First-principles data

Formula  Method  Remark  Calculated electronic band gap of the insulating layer [eV]
GaN with an amorphous Be0.7Ga0.3O1.15 overlayer  dielectric-dependent PBE0  a learned potential made the glass  6.481
4H-SiC with an amorphous Al2Be2O5 overlayer  dielectric-dependent PBE0  a learned potential made the glass  7.668
GaN with an amorphous Si0.5Sm0.5O1.27N0.32 overlayer  dielectric-dependent PBE0  a learned potential made the glass; 4f levels left out  5.434
4H-SiC with an amorphous Al0.6In0.4O1.29N0.14 overlayer  dielectric-dependent PBE0  a learned potential made the glass  3.905
GaN with an amorphous Y0.8Si0.2O1.37N0.15 overlayer  dielectric-dependent PBE0  a learned potential made the glass  5.243
GaN with an amorphous Hf2P2O9 overlayer  dielectric-dependent PBE0  a learned potential made the glass  8.319
Ge with an amorphous BO0.33N0.78 overlayer  dielectric-dependent PBE0  a learned potential made the glass; this method failed its lab check  6.172
3C-SiC with an amorphous SiO0.44N1.04 overlayer  dielectric-dependent PBE0  a learned potential made the glass; this method failed its lab check  5.788